Computed values

We ran r²SCAN on r²SCAN+rVV10 geometries on an O atom (in C9H17N2O3Zr; bonded to O and C; accepting an H bond from O) of the adsorbed product of the step O-Zr(C5H5)(NMe2)2* + O3 → O-Zr(C5H5)(NMe2)(NMeCH2-OOOH)* (earlier: ZrCp(NMe2)3 binds at O-H and loses NMe2 as HNMe2) on silanol-terminated SiO2 (α-cristobalite, (101) face) with 4.9 single ≡Si–OH sites per nm² (at a coverage of 0.61/nm²) (remark: the product may have lower forms) and found that its Bader charge of O (ground state) is -0.56 e. When a surface O atom (bonded to 3 Hf, and to Hf of the adsorbate; 1.2 Å below the adsorbate-free surface's top heavy atom) beside the adsorbed product of the step O-Hf(NEtMe)3* + O → O-Hf(NEtMe)2(NMeCHMe)* + OH (earlier: Hf(NEtMe)4 binds at O-H and loses NEtMe as HNEtMe) on hydroxylated m-HfO2(-111) slab with 2.3 singly coordinated and 2.3 bridge-bonded OH groups per nm² of surface (at a coverage of 0.76/nm²) is calculated with r²SCAN on r²SCAN+rVV10 geometries (remark: the product may have lower forms), the Bader charge of O (ground state) is -1.37 e and the Bader charge of O (with the core hole, counting its charge) is -0.84 e. When Hf on Zr's site next to Y on Zr's site in monoclinic ZrO2 (P21/c) (charge -1) is calculated with r2SCAN meta-GGA, the Bader charge of O (one atom 0.9 Å from the defect's centre) is -1.37 e, the Bader charge of O (one atom 2.2 Å from the defect's centre) is -1.31 e, the Bader charge of O (one atom 2.4 Å from the defect's centre) is -1.31 e, the Bader charge of O (one atom 2.5 Å from the defect's centre) is -1.31 e, the Bader charge of O (one atom 2.8 Å from the defect's centre) is -1.36 e and the Bader charge of O (one atom 2.9 Å from the defect's centre) is -1.36 e. We ran r²SCAN on r²SCAN+rVV10 geometries on a surface O atom (bonded to 2 Al, and to In of the adsorbate; 0.1 Å above the adsorbate-free surface's top heavy atom) beside reacted InMe3 (split into C2H6In (on O) and CH3 (on Al)) on bare amorphous Al2O3 (coverage 0.90 per nm²) (remark: one small patch, and a learned potential made the glass; other products may be lower) and found that its Bader charge of O (ground state) is -1.57 e and its Bader charge of O (with the core hole, counting its charge) is -0.91 e.